DFT results

tetragonal dihafnium silicide (I4/mcm)
functional: PBEsol
electron-phonon coupling constant λ: 0.248
mean free path le of conduction electrons at 300 K: 9.328 nm

ZrAl3 (Pm-3m), on the lattice of ZrIr3
functional: r2SCAN
remark: doubtful
electron-phonon coupling constant λ: 0.312

fluorite-type LuH2 (Fm-3m), at 4 GPa
functional: r2SCAN
electron-phonon coupling constant λ: 0.318
mean free path le of conduction electrons at 300 K: 10.70 nm

B2 TiRu (Pm3̄m)
functional: r2SCAN
electron-phonon coupling constant λ: 0.130
mean free path le of conduction electrons at 300 K: 37.02 nm

B2 MgAg (Pm-3m)
functional: r2SCAN
electron-phonon coupling constant λ: 0.236
mean free path le of conduction electrons at 300 K: 25.85 nm

body-centered tetragonal indium metal, +1% (110) biaxial strain
functional: r2SCAN
electron-phonon coupling constant λ: 1.106
mean free path le of conduction electrons at 300 K: 7.954 nm
lab value: unstrained In (I4/mmm): electron–phonon coupling constant 0.8

B2 RuAl (Pm-3m), at 5 GPa
functional: PBEsol
electron-phonon coupling constant λ: 0.358
mean free path le of conduction electrons at 300 K: 9.362 nm

cubic elemental lithium (Fm3̄m)
functional: r2SCAN
electron-phonon coupling constant λ: 0.372
mean free path le of conduction electrons at 300 K: 11.86 nm
lab value: Li (phase not stated): electron–phonon coupling constant 0.45 (point-contact (transport-like) lambda, free-electron model, point-contact spectroscopy)